{"formula": "C12H4Br4O2", "sg": "P21/c", "xc": "PET-OMAD-S+D3(BJ) (machine-learned potential)", "remark": "without LO-TO splitting", "top zone-centre optical mode [cm⁻¹]": 3084}
{"formula": "AuCu3-type uranium trialuminide", "case": "[001] axis strained uniaxially by +2.25%", "xc": "r2SCAN", "remark": "not the ground state; doubtful; without LO-TO splitting", "top zone-centre optical mode [cm⁻¹]": 268}
{"formula": "Mg3Hg3S4Se2", "sg": "P3m1", "xc": "r2SCAN", "remark": "without LO-TO splitting", "top zone-centre optical mode [cm⁻¹]": 364}
{"formula": "Ta2CuCS2", "sg": "P3m1", "xc": "SevenNet-0 (machine-learned potential)", "remark": "without LO-TO splitting", "top zone-centre optical mode [cm⁻¹]": 451}
{"formula": "Mg2Sc2Au", "sg": "I4/mmm", "xc": "LDA", "remark": "without LO-TO splitting", "top zone-centre optical mode [cm⁻¹]": 274}
{"formula": "Sr2Ni4Mg3Zn3", "sg": "P2/m", "xc": "PBEsol", "remark": "without LO-TO splitting", "top zone-centre optical mode [cm⁻¹]": 358}
{"formula": "Li2CaMgCl6", "sg": "R3", "xc": "SevenNet-l3i5 (machine-learned potential)", "remark": "without LO-TO splitting", "top zone-centre optical mode [cm⁻¹]": 293}
{"formula": "CuSnSb", "sg": "F-43m", "xc": "PET-OMAD-S (machine-learned potential)", "remark": "without LO-TO splitting", "top zone-centre optical mode [cm⁻¹]": 112}